First-principles data

## Ti5N2(301) surface (No. 15), Ti0.5N0.5 (out of Ti3N2) termination above a half layer of Ti, a half layer of Ti, Ti2.5N1.5 (out of Ti3N2) and Ti
r²SCAN results
outward relaxation of surface Ti atoms relative to the slab center: -0.21 angstrom
outward relaxation of surface N atoms relative to the slab center: -0.11 angstrom

## Li6NaRbSi2O8(20-3) surface (No. 12), Li (out of Li2Si) termination above Rb0.5O2 (out of RbNaLi2O6), O, LiSi (out of Li2Si), Li (out of Li2Si), Rb0.5NaLi2O4 (out of RbNaLi2O6), O, LiSi (out of Li2Si) and Li2Si
r²SCAN results
outward relaxation of surface Li atoms relative to the slab center: -0.05 angstrom

## KBi2CuS4 (Cmc21), (100) surface, ending in half a plane of KBi2CuS4 over KBi2CuS4
r²SCAN results
outward relaxation of surface Cu atoms relative to the slab center: -0.62 angstrom
outward relaxation of surface Bi atoms relative to the slab center: -0.22 angstrom
outward relaxation of surface K atoms relative to the slab center: -0.11 angstrom

## MoK2O3S(001) surface (No. 12), S termination above O
r²SCAN results
outward relaxation of surface S atoms relative to the slab center: 0.03 angstrom

## V3Te(111) surface (No. 223), a half layer of V termination above Te
r²SCAN results
outward relaxation of surface V atoms relative to the slab center: -0.23 angstrom

## Sc3C(10-11) surface (No. 166), a half layer of Sc termination above Sc and C
r²SCAN results
outward relaxation of surface Sc atoms relative to the slab center: -0.41 angstrom

## Pt2BaO6(10-12) surface (No. 162), a half layer of BaO2 termination above O
r²SCAN results
outward relaxation of surface Ba atoms relative to the slab center: -0.52 angstrom

## beta-RbMnCl3·2H2O(021) surface, ClH termination above RbMnClH2O2
r²SCAN+U results
outward relaxation of surface Cl atoms relative to the slab center: 0.00 angstrom

## Rb2PbSe2O8(01-12) surface (No. 166), O termination above Rb
r²SCAN results
outward relaxation of surface O atoms relative to the slab center: -0.03 angstrom

## CrB-type zirconium monosilicide(010) surface, Si termination above Zr
r²SCAN results
outward relaxation of surface Si atoms relative to the slab center: -0.06 angstrom

## AlIn2N3(100) surface (No. 36), In termination above N
r²SCAN results
outward relaxation of surface In atoms relative to the slab center: -0.15 angstrom

## PtIrSc2(102) surface (No. 123), PtIrSc2 termination above PtIrSc2
r²SCAN results
outward relaxation of surface Sc atoms relative to the slab center: 0.05 angstrom
outward relaxation of surface Pt atoms relative to the slab center: -0.14 angstrom
outward relaxation of surface Ir atoms relative to the slab center: -0.24 angstrom

## dichromium carbide(010) surface (No. 58), Cr termination above C
r²SCAN results
outward relaxation of surface Cr atoms relative to the slab center: -0.11 angstrom

## Ba2CaV2O8 (R-3m), (01-15) surface, ending in O over 2 O, O and Ba2CaV2
r²SCAN results
outward relaxation of surface O atoms relative to the slab center: 0.19 angstrom

## BaGdCo2O5 (P4/mmm), (101) surface, ending in half a plane of Ba over O
r²SCAN results
outward relaxation of surface Ba atoms relative to the slab center: -0.16 angstrom

## La2SbN(001) surface (No. 129), La termination above Sb
r²SCAN+rVV10 results
outward relaxation of surface La atoms relative to the slab center: -0.05 angstrom